When a C atom (in CH2O; bonded to 2 H and O, and to 2 Mo of the surface) of the adsorbed product of the step OMe* → H2C=O* + H* (earlier: OMe is adsorbed alone) on bare Mo(110) surface (surface concentration Γ = 0.89 nm⁻²) is calculated with PBEsol ΔSCF on r2SCAN+rVV10 geometries (remark: the product may have lower forms), the C 1s core-electron binding energy (CEBE) from E$_{F}$ on a scale anchored to one measured line is 285.40 eV.
We ran rev-vdW-DF2 on adsorbed Al(CH$_{3}$)$_{2}$Cl on Ru(0001) (remark: some starts fell apart, so it may be short-lived) and found that its change in zero-point vibrational energy (ZPVE) upon adsorption is -0.02 eV, its Bader charge on the adsorbate (net) is 0.26 e, its ΔΦ (after minus before adsorption) at one adsorbate per 1.02 nm² is -0.72 eV and its ω$_{max}$ of the adsorbate (harmonic) is 3010 cm^-1.
When the etch step (*O)SiF3 + CF2(g) → SiF3-CF2-*O (CF2 inserting into the Si-O back bond; once the site has reacted with 2 HF) on α-cristobalite SiO$_{2}$(101) slab terminated with F at an areal density of 4.9 nm⁻² (periodic slab with a lateral area of 1.63 nm²) is calculated with transition-state theory on rev-vdW-DF2//r2SCAN+rVV10 (remark: r2SCAN+rVV10 missed its lab check on barriers), the log10 of the rate of passage through the TS in s⁻¹ per free site from the gas-phase reactant at 1 Torr and 25 °C is -6.7, the log10 of the rate of passage through the TS in s⁻¹ per free site from the gas-phase reactant at 1 Torr and 250 °C is -3.7, the log10 of the rate of passage through the TS in s⁻¹ per free site from the gas-phase reactant at 1 Torr and 600 °C is -1.9, the log10 of the rate constant in s⁻¹ for reaction from the adsorbed state at 25 °C is -2.6, the log10 of the rate constant in s⁻¹ for reaction from the adsorbed state at 250 °C is 3.1 and the log10 of the rate constant in s⁻¹ for reaction from the adsorbed state at 600 °C is 6.1.
We ran r2SCAN-D4//PBE0-D3(BJ) on the gas-phase reaction [BMe2(OH)]2 → 2 BMe2(OH) (remark: not checked against measurements; the dimer is a loose pair) and found that its dissociation enthalpy ΔH at 298 K is 20.7 kJ/mol.
When W dissolved in TiRu (Pm-3m) (chemical-potential range limited by precipitation of the pure elements or by vacancies forming spontaneously, without other compounds as competing phases) is calculated with optB86b-vdW on r2SCAN geometries (remark: the same calculation in r2SCAN missed its lab check; this route is in doubt), the Ru-rich equilibrium activation enthalpy of diffusion via V_Ru, with its most stable site as the zero of energy is 7.83 eV and the Q (V_Ru mechanism, equilibrium, Ti-rich, from the most stable site) is 5.33 eV.
We ran PBE0-D3(BJ)//ωB97X-D3(BJ) on the reactant complex of the gas-phase abstraction Rh(acac)(cod) + H → Rh(CH3C(O)CHC(CH2)O)(cod) + H2 (doublet; acac: acetylacetonate, cod: 1,5-cyclooctadiene) (remark: not checked against measurements) and found that its enthalpy minus the summed enthalpies of the isolated reactants, all at 298 K is -89.7 kJ/mol.
We ran RPBE-D3//r2SCAN+rVV10 on N-adsorbed freestanding monolayer MoS$_{2}$ (at an adsorbate coverage of 0.72 per square nanometre) (remark: not checked against measurements) and found that its E$_{ads}$ (negative for stable adsorption) is -1.42 eV and its ΔE$_{ads}$ relative to ½ N$_{2}$(g) is 3.64 eV.
When a $\mathrm{Se_{O}}$ center in baddeleyite-type hafnium dioxide (charge-state-specific ground-state geometry) is calculated with hybrid DFT (HSE06) (remark: not checked against measurements), the algebraically smallest eigenvalue of P$_{ij}$, the elastic dipole tensor, in the +2 charge state with E$_{F}$ at the valence-band edge (positive if the crystal expands) is 9.4 eV, the middle eigenvalue of the elastic dipole tensor, charge state +2, E$_{F}$ at the valence band maximum (positive for lattice expansion) is 14.0 eV and the largest principal elastic dipole component, q = +2, Fermi level referenced to and set at the VBM (positive sign for lattice dilation) is 21.6 eV.
When an O atom (bonded to 2 C) of gaseous diethyl ether (Et2O) (isolated molecular species) is calculated with r2SCAN ΔSCF on r2SCAN+rVV10 geometries, the E$_{B}$(O 1s) (E$_{vac}$ = 0, calibrated to one experimental line) is 538.06 eV, the ΔE$_{B}$(O 1s) relative to O bound to 2 H in H$_{2}$O(g) is -1.84 eV, the initial-state contribution to the O 1s core-level shift relative to O bonded to 2 H in gas-phase H$_{2}$O is -0.16 eV and the core-hole screening part of the O 1s CLS relative to O coordinated to 2 H in an isolated H$_{2}$O molecule is -1.68 eV.
When an extra Li atom in amorphous GeO2 (charge +1, mean over cells' lowest sites) is calculated with DFT (r2SCAN) (remark: this method missed its lab check; a learned potential made the glass), the shortest interatomic distance from Li is 1.98 Å.
When the etch step SF6(g) → 5 F (each on 3 Nb) + SF (on 3 Nb) (SF6 breaking its S-F bond) on pristine Nb(110) surface (lateral cell area of 1.23 nm²) is calculated with transition-state theory on rev-vdW-DF2//r2SCAN+rVV10 (remark: not checked against measurements), the lg(r/s⁻¹) per free surface site at 600 °C, starting from the gas at a pressure of 1 Torr is 4.4.
When the reaction Al* + F* + H2(g) → AlH* + HF(g) at a top Al atom (originally bonded to 3 F and 3 O) on F-terminated α-Al$_{2}$O$_{3}$(0001) (10.2 F/nm²) (1.37 nm² supercell with the surface rebuilt) is calculated with HSE06-D3(BJ)//r2SCAN+rVV10 (remark: not checked against measurements; a state may be metastable; the starting site has a lower form; the surface has many rebuilt forms, and lower ones may exist), the reaction energy of ligand uptake is 1.64 eV.